Within r2SCAN meta-GGA, a nearest-neighbor N_i–P_N pair in wurtzite GaN (charge 0, Cs symmetry, local vibrational mode: the 2nd highest of 4) is found to have a mode kinetic energy fraction on the defect N of 0.55, a modal KE fraction (nearby N, higher value of 2) of 0.18, a normalised kinetic energy distribution (KED) weight of the N atom contributing less to the mode out of 2 nearby of 0.17 and a tilt of the defect N atom's oscillation direction away from the c-axis of 90 degrees.